DFT results

formula & space group & case & functional & result \\
\hline
LaNi4B & P6/mmm, #191 & gallium-for-boron substitution, 1 out of 6 & r2SCAN & lattice parameter a 5.094 Å; c-axis length 7.058 Å; average of the 6 shortest interatomic distances from the doping site 2.285 Å; change in cell volume per atom 2.650 % \\
Hf3ZrO & R-3m, #166 & titanium-for-zirconium substitution, 1 out of 7 & BEEF-vdW & near-Fermi-level density of states (DOS, window half-width ≈ 0.4 eV) 0.770 states/eV per atom \\
Heusler Co2MnGa & Fm-3m & Pt substituting for Ga, 1 in 8 & r2SCAN & substitutional energy 0.49 eV \\
CaMgAuAl & C2/m, #12 & - & r2SCAN & minimum interatomic distance 2.615 Å \\